At the r2SCAN with HSE06 band edges level, F on O's site in Sc2In4O9 (P-3c1) (site 12g at 0.04 0.36 0.92, in the growth that favours it most) shows a formation energy (E_F = E_g/2) of -0.67 eV.
According to r2SCAN with HSE06 band edges, a N_{O} center in AgMgAsO₄ (I4̄, No. 82) (in equilibrium with the phases into which the crystal would decompose) (remark: further charges may be stable) has a formation energy (E_F = E_g/2) of 4.32 eV.